formula; symmetry; case; functional; density of states within about 0.2 eV of the Fermi energy [states/eV per atom]
InAg8; I4/mmm; -; mBEEF; 0.262
Ta2ZrC3; I4/mmm; (001) surface plane, 20.3 Å film; r2SCAN+rVV10; 0.326
VGe2; I4/mmm; (100) surface plane, 9.7 Å film; r2SCAN meta-GGA; 0.592
Ti2HfC2N; P3m1; (11-20) surface plane, 7.8 Å film; HSE06 hybrid DFT; 0.175